N12-SX gives BN (space group Fmm2) (+4.5% shear, axes [100] and [010]) a calculated E_gap of 4.7 eV. Measurements on unstrained BN (hexagonal (α-BN), P63/mmc) find a band gap of 6.0 eV (approximate).
PBEsol predicts that NiGaLa₂O₆ (space group R3̄) has an enthalpy of formation of -2.5 eV per atom.
SevenNet-l3i5 (machine-learned potential) gives ZnPt₃Sr₂Ge₄ (space group P4̄m2) (remark: without LO-TO splitting) a highest optical phonon frequency at Γ of 186 cm⁻¹.
r2SCAN+rVV10 gives Zr₃TiSe₆Te₂ (space group P3m1) (at 4.5 GPa) a near-Fermi-level density of states (DOS, window half-width ≈ 0.4 eV) of 0.263 states/eV per atom.
PBEsol predicts that MgHfTiO5 (space group Cmc21) (+1.6% biaxial strain in the (001) plane) (remark: doubtful) has an average electron effective mass of 2.74 m0.
MACE-MPA-0 (machine-learned potential) predicts that ZrRuSi4C6 (space group Pmm2) (remark: without LO-TO splitting) has a highest optical phonon frequency at Γ of 786 cm⁻¹.
PET-MAD-S 1.6 (machine-learned potential) predicts that CsRb2Ag3As2 (space group R-3m) (-1.5% biaxial strain in the (0001) plane) has a ΔE vs. the undeformed cell of 1.585 meV/atom and a mean in-plane stress (negative in compression) of -0.561 GPa.
HSE06 gives MgBeZn4S6 (space group Cm) (-2% uniaxial strain along [100]) a longest S–neighbour distance in the first coordination sphere of 2.440 Å and a mean transverse normal strain of 0.589 %.
r2SCAN predicts that Pd₆Se (space group R3̄m) (uniaxial [11̄00] strain of +1%) has a calculated E_gap of 0.0 eV.
MEAM (force field) predicts that Pd₈Mo (space group I4/mmm) (under biaxial strain of -1.5% in the (001) plane) has a volume of 15 Å³/atom.
PBEsol predicts that Sn₂CuSb₃ (space group Cm) (under biaxial strain of +1% in the (001) plane) has a volume of 31 Å³/atom.
SOGGA11 gives C₈H₆S₂ (space group P2₁/c) (remark: doubtful: it includes the strain energy of another functional's geometry) an enthalpy of formation of 0.1 eV per atom.
r2SCAN gives Ti₄GeN₂ (space group Cmcm) (uniaxial [100] strain of +1.5%) a calculated E_gap of 0.0 eV.
DD-r2SCANH predicts that In₂BeSiN₄ (space group I4̄2m) has a calculated minimum direct energy gap of 2.835 eV.
PBEsol gives Al₅InSbAs₅ (space group P3m1) (at 1 GPa) a calculated E_gap of 0.5 eV.
AM05 predicts that MoTa₅Si₈ (space group Amm2) has a near-Fermi-level density of states (DOS, window half-width ≈ 0.4 eV) of 0.407 states/eV per atom.
r2SCAN predicts that WTaSi₄ (space group P4/nmm) has a near-Fermi-level density of states (DOS, window half-width ≈ 0.4 eV) of 0.198 states/eV per atom.
r2SCAN+rVV10 gives CdZn₂Y₂ (space group P4/mbm) a volume of 22 Å³/atom.
CHGNet 0.3.0 (machine-learned potential) gives WGd₂O₆ (space group I4̄2m) (remark: without LO-TO splitting) a highest optical phonon frequency at Γ of 928 cm⁻¹.
LDA predicts that marcasite RhN₂ has a near-Fermi-level density of states (DOS, window half-width ≈ 0.2 eV) of 0.541 states/eV per atom.
HSE06+D3(BJ) predicts that C20H16Cl4Cu4P4 (space group P-1) (remark: doubtful) has a hole effective mass (harmonic mean over directions) of 4.540 m0.
r2SCAN predicts that SnAg₂MgS₄ (space group I4̄2m) has a volume of 24 Å³/atom.
r2SCAN+D4+SOC gives Cd2Hg2STe3 (space group P3m1) an enthalpy of formation of -0.4 eV per atom.
PBEsol predicts that HfNbCGe (space group P-3m1) (+1.2% biaxial strain in the (11-20) plane) has a volume of 15 Å³/atom.